monoclinic ordered In0.25Al0.75As(010) slab (Cm), film 4.1 angstroms in thickness by GGA-PBEsol => surface formation energy 0.6 J/m^2
alpha-CdSO4(100) slab, film 13.2 angstroms in thickness by GGA-PBEsol (remark: doubtful: it includes the strain energy of another functional's geometry) => surface formation energy 0.4 J/m^2
NiCu2Al (F-43m), (110) surface, 6.0 Å film by GGA-PBE (remark: doubtful: it includes the strain energy of another functional's geometry) => surface formation energy 1.5 J/m^2
orthorhombic AgInBi intermetallic (Imm2), (100) surface plane, film 8.0 angstroms in thickness by r²SCAN (remark: doubtful: it includes the strain energy of another functional's geometry) => surface formation energy 0.3 J/m^2
trigonal ordered Cd0.5Hg0.5BeS2(11-20) slab (P3m1), film 5.6 angstroms in thickness by PET-MAD-S 1.6 (machine-learned potential) => surface formation energy 0.2 J/m^2
L11 PtPd(11-20) slab, film 7.0 angstroms in thickness by r²SCAN (remark: doubtful: it includes the strain energy of another functional's geometry) => surface formation energy 1.9 J/m^2
cubic ReSTe(001) slab (F-43m), film 5.1 angstroms in thickness by SevenNet-0+D3(BJ) (machine-learned potential) => surface formation energy 0.6 J/m^2
trigonal KMgNiO6I(11-20) slab (P312), film 5.2 angstroms in thickness by r²SCAN => surface formation energy 0.9 J/m^2
tetragonal ordered Sn0.5Ge0.5O2(001) slab (I4_1/a), film 10.7 angstroms in thickness by GGA-PBEsol => surface formation energy 0.7 J/m^2
tetragonal protactinium antimonide PaSb2(100) slab (P4/nmm), film 6.4 angstroms in thickness by GGA-PBEsol => surface formation energy 1.2 J/m^2
hexagonal MnBi intermetallic (P6_3/mmc), (11-20) surface plane, film 6.3 angstroms in thickness by WC => surface formation energy 1.0 J/m^2
orthorhombic cesium iodide CsI3(010) slab (Pnma), film 10.2 angstroms in thickness by LDA (remark: doubtful: it includes the strain energy of another functional's geometry) => surface formation energy 0.1 J/m^2
trigonal NiAuSn2 intermetallic (P-3m1), (11-20) surface plane, film 6.3 angstroms in thickness by MACE-MPA-0 (machine-learned potential) => surface formation energy 0.8 J/m^2
NiAs-type SnCu(10-10) slab, film 14.1 angstroms in thickness by WC (remark: doubtful: it includes the strain energy of another functional's geometry) => surface formation energy 1.2 J/m^2
L12-ordered Au3Cu(111) slab, film 4.6 angstroms in thickness by GGA-PBEsol => surface formation energy 1.0 J/m^2
Cu (Fm-3m), (110) surface, 18.9 Å film by PBE+D3(BJ) (remark: doubtful: it includes the strain energy of another functional's geometry) => surface formation energy 2.5 J/m^2 [lab value: Cu (Fm-3m): mean surface energy 1.78 J/m²]